## surface dissociation step Al(CH2CHCH2)Cl2* + * → Al(CH2CHCH2)Cl* + Cl* on Al/Ni-terminated NiAl(110)
r2SCAN+rVV10//rev-vdW-DF2 results
remark: this method puts whole depositions too far uphill
energy of reaction with all species adsorbed separately: 0.24 eV